compound & symmetry & theory & formation energy [eV/atom] \\
\hline
Pt$_{2}$Te$_{13}$ & P2$_{1}$/m & r2SCAN+rVV10 & -0.07 \\